We ran HSE06 on a defect pair of manganese replacing gallium and zinc replacing gallium in wurtzite GaN [#186] (charge -1, spin 2, about Cs symmetry, nucleus: Mn with 4 N at 1.89 to 2.01 Å, part of the defect and with the most spin) (remark: transition-metal guests' couplings missed their lab check; the orbital term is left out, and may be large) and found that its isotropic part of the manganese-55 hyperfine interaction is -103 MHz and its uniaxial hyperfine parameter b of manganese-55 (defined by A∥ = a + 2b) is -21.7 MHz.